1. beta-Ga2O3 (C2/m), Be on Ga's site next to Be on Ga's site, charge -1, spin 1/2, on the Ga site with 4 O at a mean 1.84 Å and the Ga site with 4 O at a mean 1.84 Å, about Cs symmetry, nucleus: Ga with 6 O at 1.92 to 2.12 Å, 2.12 Å from the atom with the most spin: DD-PBE0 on HSE06 geometries (remark: the isotropic part lacks core polarization) isotropic hyperfine parameter a(⁶⁹Ga) -45.7 MHz, ⁶⁹Ga anisotropic hyperfine parameter b (A∥ = a + 2b) -1.00 MHz
2. Rh_Pt defect 4.0 Å beneath the Si-terminated (011) surface of PtSi, crystal axes b, a, c in order of increasing length: rev-vdW-DF2 (remark: this method missed its lab check on pure metals) formation energy of substitutional Rh on the Pt site (referenced to the elemental solids) -0.53 eV
3. Au on Ru's site in amorphous Ru70Ta30, mean over sites: RPBE on r²SCAN geometries (remark: the same calculation in r2SCAN missed its lab check; a learned potential made the glass; only 2 sites gave a value; sites were chosen for an easy hop of the host's atom) activation energy of the vacancy hop relative to that of Ru itself (difference in barriers minus vacancy binding) -0.59 eV
4. amorphous indium gallium oxide with an atomic In:Ga ratio of 3:1, O atom (bonded to 3 In and 1 Ga; 2.62 Å from the defect) at an O vacancy holding two H (charge +2; as one H on metal and a hydroxyl; the missing O was bonded to 3 In and 1 Ga; nearest metals In at 2.1 Å, Ga at 2.2 Å, In at 2.2 Å, In at 2.5 Å and In at 3.4 Å): HSE06 on r²SCAN geometries (remark: such values missed their lab check; a learned potential made the glass) ¹⁷O C_Q -2.40 MHz
5. MgO (Fm-3m), Li on Mg's site next to a vacancy of O, charge 0, spin 1/2, about C4v symmetry, nucleus: O with 6 Mg at 2.09 to 2.13 Å, 2.09 Å from the atom with the most spin, mean of 4 alike: PBEsol on HSE06 geometries Fermi contact hyperfine coupling a_iso of ¹⁷O -18.6 MHz, ¹⁷O dipolar hyperfine coupling T (A∥ = a_iso + 2T) -3.16 MHz, electric quadrupole interaction constant eQV_zz/h of O-17 -0.52 MHz, net unpaired spin inside the atomic Voronoi polyhedron 0.023 electrons
6. oxygen monovacancy in the near-interface region of HfO₂/SiO₂ on (001) Si₀.₇₅Ge₀.₂₅ under Si-matched in-plane strain, 2.5 Å into the amorphous SiO₂ from interface 1, the upper (001) face of Si₀.₇₅Ge₀.₂₅ against SiO₂, at a site bonded to 2 silicon atoms: HSE06 (remark: one site in one model; one charge is only metastable; this method missed its lab check; includes rebonding) configuration coordinate displacement ΔQ for the +1/0 transition 15.4 amu^½ Å
7. amorphous In-Ga oxide (In:Ga = 2:1), O atom (bonded to 2 In and 1 Ga; 3.51 Å from the defect) at interstitial H (charge -1; as a hydroxyl; nearest metals Ga at 2.4 Å, In at 2.5 Å, In at 2.7 Å, In at 2.7 Å and In at 2.8 Å): r2SCAN (remark: not checked against measurements; a learned potential made the glass; metals trap two of the electrons, and in HSE06 such forms are almost never as stable as charge +1; without the cell's charged background, about 0.2 eV higher per unit of positive charge; with the core hole its sign may differ) initial-state oxygen 1s core-electron binding energy minus its mean value in the film without defects -1.01 eV, defect-induced initial-state shift in the O 1s binding energy of the same atom -0.47 eV
8. the reaction HCHO* → CH2* + O* on Mo(110) precovered with 2.9 (CH3)3CN per nm², 1.75 nm² cell: r²SCAN+rVV10//rev-vdW-DF2 (remark: the same calculation in rev-vdW-DF2 missed its lab check on clean surfaces' barriers; any barrier to entering the layer is left out) E_TS − E(gas-phase reactant) -1.93 eV
9. Ru₂Al₃ (I4/mmm), aluminum vacancy diffusion, self-diffusion, chemical potentials bounded by the elemental phases or spontaneous vacancy formation, competing compounds not considered: optB86b-vdW on r²SCAN geometries (remark: the same calculation in r2SCAN missed its lab check; an upper bound; diffusion in real samples may be far faster) Q with thermal equilibrium vacancies (Ru-rich limit) 2.64 eV, Q with thermal equilibrium vacancies (Al-rich limit) 3.75 eV
10. amorphous In-Ga-Zn-O (In:Ga:Zn = 1:3:2), Zn atom (bonded to 4 O; 4.00 Å from the defect) at an O vacancy (charge +2; the missing O was bonded to 2 Ga and 1 Zn; nearest metals Ga at 1.9 Å, Zn at 2.6 Å, Ga at 2.6 Å, Ga at 3.3 Å and Zn at 3.4 Å): r2SCAN (remark: such values missed their lab check; a learned potential made the glass) C_Q(⁶⁷Zn) 27.5 MHz, asymmetry parameter η of the electric field gradient tensor 0.70
11. SiO₂(101) (α-cristobalite, 4.9 single silanols/nm²), band of the Hf-O stretch of OH bonded to Hf (mixed with the bend of OH bonded to Hf; the lower in wavenumber of 2 such; one mode per cell) at the reacting site before the step O-Hf(C5H5)(OH)2* + H2O → O-Hf(OH)3* + CpH (earlier: HfCp(NMe2)3 binds at O-H and loses NMe2 as HNMe2, then H2O replaces the grafted group's NMe2 with OH, releasing HNMe2 (twice)), supercell cross-section 1.6 nm²: r²SCAN+rVV10 (remark: not checked against measurements; less sure, as it couples to atoms that were held) integrated IR absorption intensity per cell, polarised along the surface normal 0.9 km/mol
12. bilayer of BiTeI (Te-Bi-I from the bottom) on BiTeI (I-Bi-Te from the bottom) in AcB AcB stacking, site letters run upward through the stack, cations lowercase and anions uppercase: optB86b-vdW (remark: not checked against measurements) computed bandgap 1.05 eV